Calculated properties

- single Nb adatom at a close-packed step of Ag(100): RPBE (remark: the same calculation in r2SCAN+rVV10 missed its lab check on metal adatoms; the adatom is metastable, as it's lower once it enters or rearranges the surface) ΔE_ads at the bottom of the step, from the free atom (negative for exothermic adsorption) -2.868 eV
- InMe3 adsorbed on bare ZrN(100), coverage 0.73 per nm², intact: r2SCAN+rVV10 (remark: at best metastable, as a reacted form is lower in r2SCAN+rVV10) Bader charge on the adsorbate (net, positive for electron loss) -0.23 e, work function change upon adsorption 0.06 eV
- OH-terminated amorphous SiO2 (4.1 OH nm⁻²), band of the skeletal bend at N bonded to two C and Hf (mixed with the skeletal bend at Hf bonded to N and three O; one mode per cell) at the reacting site after the step (O)2Hf(NEtMe)2* + H2O → (O)2Hf(NEtMe)(OH)* + HNEtMe (earlier: Hf(NEtMe)4 binds at O-H and loses NEtMe as HNEtMe, then the grafted group loses NEtMe as HNEtMe to another O-H), 1.5 nm² supercell: PBEsol (remark: not checked against measurements; one small patch, and a learned potential made the glass; the product may have lower forms) IR band intensity per simulation cell (electric field along the surface normal) 3.4 km/mol
- single interstitial Ru atom in a-Y2Si2O7, most stable site in each amorphous cell, cell-averaged: r2SCAN+rVV10 on r2SCAN geometries (remark: not checked against measurements; a learned potential made the glass) E(4+/3+) - E_VBM 0.92 eV
- amorphous In-Zn oxide (In:Zn = 2:1), In atom (with a share of the trapped electrons; neighbours O at 2.11, 2.13 and 2.25 Å; nearest metal In at 2.80 Å; 1.73 Å from the defect) at an O vacancy (charge 0; the missing O was bonded to 3 In; nearest metals In at 1.7 Å, In at 2.3 Å, In at 2.5 Å, In at 3.0 Å and In at 3.2 Å): LAK ΔSCF on r2SCAN geometries (remark: not checked against measurements; a learned potential made the glass; the structure isn't a minimum in HSE06) In 3d core-level binding energy shift relative to the In average in the defect-free film -0.02 eV
- non-crystalline La2Si2O7, reaction La-O + HCl → La-Cl + H-O of one molecule with one La-O bond, one site picked for a low TS, d(La–O) = 2.41 Å, CN(attacked La) = 7 O, CN(leaving O) = 1 Si + 2 La, angles to the bond at O = 97°, 121°: PBE0-D3(BJ) on r2SCAN+rVV10 geometries (remark: the same calculation in r2SCAN+rVV10 missed its lab check on reaction energies; a learned potential made the glass; other bonds change too; the search is unsure in glasses with a metal; the molecule falls apart with no barrier; the attacked bond doesn't fully break) product-state energy with the free molecule plus empty glass as the zero of energy (negative = more stable) -1.47 eV
- ordered Hf0.5Zr0.5O2 [Pc], silver incorporated on the hafnium sublattice, polar orthorhombic phase, Hf and Zr in alternate (001) planes, charge +1, spin 1, about C1 symmetry, nucleus: Zr with 7 O at 2.02 to 2.26 Å, 4.37 Å from the atom with the most spin: HSE06 (remark: a lower, rearranged state exists) N↑ − N↓ in the atom's Voronoi cell -0.014 electrons, s-orbital spin population in the atom's PAW sphere -0.003 electrons, N_d↑ − N_d↓ in the atom's PAW sphere -0.010 electrons
- bare C54-TiSi2(001), Si atom (in SiH2; bonded to 2 H, and to 2 Si and 2 Ti of the surface) of reacted SiH3Cl (split into SiH3 (on Si and Ti) and Cl (on Ti)), coverage 0.64 per nm²: r2SCAN ΔSCF on r2SCAN+rVV10 geometries (remark: not checked against measurements; the thin slab distorts; the surface is metastable, as it has a lower form; other products may be lower) vacuum-referenced Si 2p3/2 BE shift (adsorbate-free substrate's work function added) from the gas-phase SiH3Cl value for Si with bonds to 3 H and Cl -4.30 eV, initial-state part of the Si 2p3/2 shift (relative to Si bonded to 3 H and Cl in gaseous SiH3Cl, after adding the adsorbate-free surface's work function) -0.76 eV, final-state (screening) part of the Si 2p3/2 shift (relative to Si bonded to 3 H and Cl in gaseous SiH3Cl, after adding the adsorbate-free surface's work function) -3.54 eV
- amorphous oxide with a metal composition of In:Ga:Zn = 1:1:4, Ga atom (bonded to 4 O; 3.46 Å from the defect) at an O vacancy (charge +2; the missing O was bonded to 1 In and 3 Zn; nearest metals Zn at 1.8 Å, Zn at 2.0 Å, Zn at 2.2 Å, In at 2.4 Å and Ga at 3.5 Å): r2SCAN (remark: not checked against measurements; a learned potential made the glass; without the cell's charged background, about 0.2 eV higher per unit of positive charge; with the core hole its sign may differ) Ga 1s binding energy shift without final-state effects, relative to the Ga average in the defect-free film -0.19 eV, change in the atom's initial-state Ga 1s binding energy on introducing the defect -0.06 eV
- a 4-atom Fe cluster on bare CoSi2(111), ending in a Si-Co-Si trilayer, unreacted with the surface: RPBE (remark: the same calculation in r2SCAN+rVV10 missed its lab check; its magnetic state differs between methods; the flat form isn't level) energy of the heaped or upright form relative to the flat-lying form 2.94 eV
- reaction Rh(C2H4)2(acac)(g) + 7 NH3(g) → Rh(s) + 7 HCN(g) + 2 CO(g) + 29/2 H2(g), acac: acetylacetonate: rev-vdW-DF2 (remark: this method missed its lab check, putting depositions too far uphill) ΔE_rxn (electronic) 17.89 eV, Δ_rG at 200 °C, p_i = 1 bar for every gas 4.62 eV, Δ_rG at 300 °C, p_i = 1 bar for every gas 2.56 eV, Δ_rG at 400 °C, p_i = 1 bar for every gas 0.47 eV
- orthorhombic silicon carbodiimide nitride (Si2CN4) [Aea2], bromine incorporated on the nitrogen sublattice, at the 8b Wyckoff position with 1 C nearest neighbours, average distance 1.21 Å: DD-RSH-CAM d_min(Br–C), q = +2 1.73 angstrom, bromine displacement from the lattice site in the +2 charge state 1.60 angstrom, d_min(Br–Si), q = 0 2.18 angstrom, bromine displacement from the lattice site in the 0 charge state 0.76 angstrom
- aqueous conversion of [Ba(H3SiO4)(H2O)8]⁺ (capped square antiprismatic, singlet, ligand bound by 1 OH, protonated at O ×2 and coordinated O) to [Ba(H3SiO4)(H2O)7]⁺ (dodecahedral, singlet, ligand bound by 1 OH, protonated at O ×2 and coordinated O), balanced by liquid water; ligand, in any protonation state: silicate: ωB97M-V/SMD//B3LYP-D4 with no outer waters (remark: not checked against measurements) Gibbs energy change under standard-state conditions at 25 °C 3.8 kJ mol⁻¹
- fluorinated α-Al2O3(0001), θ(F) = 10.2 nm⁻², ligand transfer F* + Al(CH3)3 → CH3* + AlF(CH3)2, which hands CH3 to a top Al atom (originally bonded to 2 O and 2 F; already with 1 CH3 in place of as many F), surface unit cell of 1.37 nm²: RPBE//r2SCAN+rVV10 (remark: not checked against measurements; the ligand ends on another atom; the starting surface has a lower form) reaction energy from the most stable bound state found to the separated products 0.94 eV
- GaAlAs2 (P-4m2) with Cd on 6.25% of the Ga sites (6.8×10²⁰ cm⁻³), ordered alloy, periodic array of neutral dopants, at the undoped r2SCAN lattice, no spin-orbit coupling: LAK on r2SCAN geometries (remark: not checked against measurements) hole–dopant coupling strength (RMS matrix element × cell volume, Δk = 0.55 Å⁻¹, 0.21 eV from the VBM) 17 eV Å³
- gaseous Mn(OH)(Me-amd), name: (N,N'-dimethylacetamidinato)(hydroxo)manganese: ωB97M-V//ωB97X-D3(BJ) (remark: spin-contaminated) Mn 4s contribution to the orbital occupied by the extra electron at the optimized anion geometry 46 %, Mn 3d contribution to the orbital occupied by the extra electron at the optimized anion geometry 18 %, weight of the relaxed anion's excess-electron orbital outside the span of the occupied free-atom shells 28 %, RMS orbital radius of the additional electron in the relaxed negative ion 2.9 angstrom